DFT results

- Ti2PS2 in No. 166, substitutional Hf impurity at the Ti site, site fraction 1/14: rVV10 substitution energy -0.41 eV
- Y8GaSe4S3 in No. 166, substitutional I impurity at the Se site (site 2 of 2), site fraction 1/8: MS0 (remark: doubtful: it includes the strain energy of another functional's geometry) substitution energy 2.35 eV
- CuBC4N4 in P-43m, Sb substituting for Cu, 1 in 4: HSE (remark: doubtful: it includes the strain energy of another functional's geometry) substitution energy 3.51 eV
- La2CoPdC in P4/mmm, Ag substituting for Pd, 1 in 6: r²SCAN+rVV10 substitution energy 0.84 eV
- Pd6CuAs in C2/m, Au substituting for Cu, 1 in 4: PET-OMat-S (machine-learned potential) substitution energy 0.87 eV
- ordered Ga0.25Al0.75As0.5Sb0.5 in No. 156, substitutional Hg impurity at the Ga site, site fraction 1/4: SCAN (remark: doubtful: it includes the strain energy of another functional's geometry) substitution energy 0.91 eV
- 2H-CrS2, substitutional Al impurity at the Cr site, site fraction 1/8: rVV10 substitution energy 1.98 eV
- Ba3Cu4P4 in No. 164, substitutional Zr impurity at the Ba site (site 2 of 2), site fraction 1/9: SevenNet-0 (machine-learned potential) substitution energy -0.08 eV